Simulation summary

Formula	Symmetry	System	Theory	Remark	Result
C₁₂H₁₂O₄	C2/m, no. 12	-	LDA	-	calculated lowest direct band-gap energy E_dir 4.223 eV
KHSe	P21/m	on the lattice of RbHSe	PBE0	-	calculated Eg 4.15 eV
Ni₄Nb	R3̄m, no. 166	-	r2SCAN+rVV10	doubtful: it includes the strain energy of another functional's geometry	E_f 0.17 eV atom⁻¹
InCo₇	Fm3̄m, no. 225	-	LDA	-	spin polarisation of the electronic states near the Fermi level -75.05 %; maximum site-projected spin moment 1.684 μB
AsCu₃	Pm3̄m, no. 221	-	WC	-	density of states within about 0.2 eV of the Fermi energy 0.285 states/eV per atom
Hf₃C₂	P4/mbm, no. 127	-	HSE06	doubtful: it includes the strain energy of another functional's geometry	E_f -0.31 eV atom⁻¹
Zn₁₂ScHfY₂	P6̄m2, no. 187	-	OFR2	-	density of states within about 0.4 eV of the Fermi energy 0.446 states/eV per atom
AlMn	Pm3̄m, no. 221	parallel spin alignment	LDA	-	magnetization M 0.86 μ_B/atom
SOI2	P21/m	-	rev-vdW-DF2	-	effective mass of electrons 0.59 m_0
RhPbO₃	P6₃/mmc, no. 194	-	PBEsol	without LO-TO splitting	ω_max(Γ) 628 cm-1
C12H36Br2P4Tc	I-42m	at 1 GPa	rVV10	-	atomic volume 9.0 Å³ per atom
Rb₂GeClBr₅	I4mm, no. 107	-	r2SCAN	doubtful	directionally averaged hole effective mass (harmonic mean) 1.137 m_0